DFT results

| compound | space group | case | theory | remark | formation energy [eV] |
|---|---|---|---|---|---|
| AuHS | Aem2, #39 | neutral antisite S on the Au sublattice, 48 atoms per supercell, pure elements as reference | rVV10 | - | 1.22 |
| Pb3S4Sr | Cmmm, #65 | neutral missing Sr atom, 32 atoms per supercell, pure elements as reference | DFT-r2SCAN | - | 6.59 |
| HfZr4Se10 | C2/m | neutral Se interstitial, 30-atom cell, from the pure elements | PET-OMat-S (machine-learned potential) | doubtful: it includes the strain energy of another functional's geometry | 1.61 |
| beryllium monoxide | P63/m, #176 | neutral missing Be atom, 36-atom supercell, Be-rich conditions | DFT-PBEsol | - | 8.87 |
| Ge2Si | P21, #4 | neutral missing Ge atom (site 4 of 4), 24-atom supercell, Si-rich conditions | DFT-HSE06 | doubtful: it includes the strain energy of another functional's geometry | 3.04 |
| MnPd14Cu | P4/mmm | neutral Pd vacancy (site 3 of 5), 32-atom cell, from the pure elements | DFT-r2SCAN | - | 1.44 |
| InPPt4 | P4/mmm, #123 | neutral antisite P on the In sublattice, 24 atoms per supercell, pure elements as reference | SevenNet-l3i5 (machine-learned potential) | - | 0.83 |
| ScHf2NbO8 | I-4 | neutral O vacancy (3-fold site), 24-atom cell, from the pure elements | r2SCAN+D3(BJ)-ATM | - | 5.96 |
| RhSc3Zn8 | Cm, #8 | neutral missing Sc atom (next to 1 Rh, 3 Sc and 12 Zn), 36 atoms per supercell, pure elements as reference | DFT (LDA) | doubtful: it includes the strain energy of another functional's geometry | 3.14 |
| PdSbSr | P63/mmc, #194 | neutral native Sb interstitial, 24 atoms per supercell, pure elements as reference | DFT-HSE06 | doubtful: it includes the strain energy of another functional's geometry | 0.46 |
| CrB-type HfPt | - | neutral missing Pt atom, 24-atom supercell, Hf-rich conditions | DFT-r2SCAN | - | 1.27 |
| Ta2NbWS8 | P-6m2 | neutral Nb-on-Ta antisite, 36-atom cell, from the pure elements | mBEEF | doubtful: it includes the strain energy of another functional's geometry | -0.10 |
| Al2Mo7Nb5Pt2 | Pm, #6 | neutral antisite Mo on the Al sublattice (next to 7 Mo and 5 Nb), 32 atoms per supercell, pure elements as reference | DFT-HSE06 | doubtful: it includes the strain energy of another functional's geometry | 0.97 |
| C2P2Ti3V | P3m1, #156 | neutral antisite P on the C sublattice (next to 3 Ti and 3 V), 32 atoms per supercell, pure elements as reference | DFT-r2SCAN | - | 0.40 |
| V7Ru | Im-3m | neutral Ru-on-V antisite (next to 8 V), 32-atom cell, Ru-rich | r2SCAN-L | doubtful: it includes the strain energy of another functional's geometry | -1.48 |
| AsF6H2LiO | Imma, #74 | neutral missing Li atom, 44 atoms per supercell, pure elements as reference | DFT-PBEsol | - | 6.55 |